{"formula": "AgSnAsTe3", "sg": "P21/m", "case": "holes", "xc": "HSE06+SOC", "thermoelectric power (TEP) at room temperature with doping of 1e+21 per cubic centimetre [μV K⁻¹]": 27}
{"formula": "YFe2GeSi", "sg": "I4mm", "xc": "r2SCAN+SOC", "orbital moment per Fe atom (M ∥ c) [μ_B]": 0.067, "orbital moment per Si atom (M ∥ c) [μ_B]": -0.002, "orbital magnetic moment of iron with spins along the a axis [μ_B]": 0.066, "orbital magnetic moment of silicon with spins along the a axis [μ_B]": -0.001}
{"formula": "Y2O2(CN2)", "sg": "No. 194", "case": "holes", "xc": "HSE06+SOC", "maximum power factor per unit relaxation time (PF/τ) at room temperature [×10¹⁰ W/(m K² s)]": 17, "maximum power factor per unit relaxation time (PF/τ) at 600 K [×10¹⁰ W/(m K² s)]": 36, "maximum power factor per unit relaxation time (PF/τ) at 900 K [×10¹⁰ W/(m K² s)]": 48}
{"formula": "Na3Tl3HgBr8", "sg": "No. 166", "xc": "r2SCAN+rVV10", "asymmetry parameter η of the Tl EFG tensor": 0.29}
{"formula": "Ca2GaNbO6", "sg": "C2/m", "xc": "r²SCAN", "polaron-renormalized hole effective mass [m0]": 7.7}
{"formula": "Y6AlSi2", "sg": "No. 71", "xc": "r²SCAN", "Ranganathan–Ostoja-Starzewski anisotropy index": 0.17}
{"formula": "NbNi9In2", "sg": "P4/mmm", "xc": "r2SCAN+SOC", "magneto-crystalline anisotropy energy density K_MCA [MJ/m³]": 0.0047, "anisotropy energy E_ani [meV per magnetic atom]": 0.0011}
{"formula": "SnTa2O6", "sg": "C2/c", "case": "W on Ta's site", "xc": "r2SCAN with HSE06 band edges", "FWHM at room temperature of the luminescence from hole capture by a centre of charge 0 [eV]": 0.64}
{"formula": "La3CuO2S3", "sg": "No. 62", "case": "on the r2SCAN structure", "xc": "G₀W₀@PBE", "theoretical lowest direct bandgap [eV]": 2.05}
{"formula": "CaFe2Al9", "sg": "No. 191", "xc": "r²SCAN", "Néel transition temperature [K]": 198, "Curie–Weiss temperature [K]": 96, "maximum magnon velocity [km s⁻¹]": 87}
{"formula": "sulvanite-type Cu3VTe4", "sg": "No. 215", "xc": "HSE06+SOC", "thermopower S (undoped, T = 600 K) [μV K⁻¹]": 458, "thermopower S (undoped, T = 900 K) [μV K⁻¹]": 369}
{"formula": "monoclinic HfO2", "sg": "P21/c", "case": "W on Hf's site next to interstitial O", "xc": "r²SCAN", "metastable (4+/3+) transition level above the valence band [eV]": -0.29}